Simulation summary

the reaction Ru(CH3CH)Cp(CO)2* → RuCp(CO)2* + CH3CH* on Ru(10-11) was studied in optB88-vdW//rev-vdW-DF2 (remark: the same calculation in rev-vdW-DF2 missed its lab check; an adsorbate's ring lies on the surface, and has nearly left its metal; a lower path, on which other bonds change too, may exist), where its activation energy from the adsorbed reactant equals 0.24 eV.